Compound; Symmetry; Functional; Result
Ag2AlZn9; #123; DFT-r2SCAN; "per-atom electron population of the occupied Ag(4d) states 9.8; mean energy of the filled silver 4d states measured from the Fermi level -5.71 eV; per-atom electron population of the occupied Zn(3d) states 10; mean energy of the filled zinc 3d states measured from the Fermi level -7.98 eV; per-atom electron population of the occupied Al(3p) states 3.4; mean energy of the filled aluminum 3p states measured from the Fermi level -4.33 eV"
Sm2CoGe2; C2/m; DFT-r2SCAN; "per-atom electron population of the occupied Sm(5d) states 2.2; mean energy of the filled samarium 5d states measured from the Fermi level -2.14 eV; per-atom electron population of the occupied Co(3d) states 7.8; mean energy of the filled cobalt 3d states measured from the Fermi level -2.05 eV; per-atom electron population of the occupied Ge(4s) states 1.4; mean energy of the filled germanium 4s states measured from the Fermi level -8.67 eV"
Cu3S2Se; #63; DFT-r2SCAN; "per-atom electron population of the occupied Cu(3d) states 9.7; mean energy of the filled copper 3d states measured from the Fermi level -2.29 eV; per-atom electron population of the occupied Se(4p) states 4.9; mean energy of the filled selenium 4p states measured from the Fermi level -3.88 eV; per-atom electron population of the occupied S(3p) states 4.5; mean energy of the filled sulfur 3p states measured from the Fermi level -4.52 eV"
RbAuTe; P63/mmc; r²SCAN+rVV10; "per-atom electron population of the occupied Te(5p) states 4.8; mean energy of the filled tellurium 5p states measured from the Fermi level -3.11 eV"
BiCuY4; #11; DFT-r2SCAN; "per-atom electron population of the occupied Bi(6p) states 3.9; mean energy of the filled bismuth 6p states measured from the Fermi level -2.89 eV"
TbPtSb; F-43m; DFT-r2SCAN; "per-atom electron population of the occupied Sb(5p) states 3.6; centroid of the occupied Sb 5p PDOS (E_VBM = 0) -3.41 eV"
FO17Pr5Se3Si2; #2; DFT-r2SCAN; "per-atom electron population of the occupied Pr(5d) states 1.1; centroid of the occupied Pr 5d PDOS (E_VBM = 0) -2.99 eV; per-atom electron population of the occupied Si(3p) states 0.9; centroid of the occupied Si 3p PDOS (E_VBM = 0) -3.62 eV; per-atom electron population of the occupied Se(4p) states 2.1; centroid of the occupied Se 4p PDOS (E_VBM = 0) -4.82 eV"
AgNpO2(SeO3); P-1; r²SCAN+U; "per-atom electron population of the occupied Ag(4d) states 9.9; centroid of the occupied Ag 4d PDOS (E_VBM = 0) -1.59 eV; per-atom electron population of the occupied Np(6d) states 1.5; centroid of the occupied Np 6d PDOS (E_VBM = 0) -4.03 eV; per-atom electron population of the occupied Np(5f) states 3.7; centroid of the occupied Np 5f PDOS (E_VBM = 0) -1.29 eV"
O3SeTl2; #12; r²SCAN+rVV10; "per-atom electron population of the occupied O(2p) states 4.8; centroid of the occupied O 2p PDOS (E_VBM = 0) -3.12 eV"
In2La5Rh; #55; DFT-r2SCAN; "per-atom electron population of the occupied In(5s) states 1.2; mean energy of the filled indium 5s states measured from the Fermi level -5.17 eV; per-atom electron population of the occupied In(5p) states 2.2; mean energy of the filled indium 5p states measured from the Fermi level -1.04 eV"
C13H12N4O2; P21/m; r²SCAN+rVV10; "per-atom electron population of the occupied C(2p) states 2.6; centroid of the occupied C 2p PDOS (E_VBM = 0) -5.50 eV; per-atom electron population of the occupied H(1s) states 0.7; centroid of the occupied H 1s PDOS (E_VBM = 0) -6.23 eV; per-atom electron population of the occupied O(2p) states 4.4; centroid of the occupied O 2p PDOS (E_VBM = 0) -4.17 eV"
CsO6PaW; #74; DFT-r2SCAN; "per-atom electron population of the occupied W(5d) states 3.0; centroid of the occupied W 5d PDOS (E_VBM = 0) -4.27 eV; per-atom electron population of the occupied O(2p) states 4.7; centroid of the occupied O 2p PDOS (E_VBM = 0) -2.20 eV"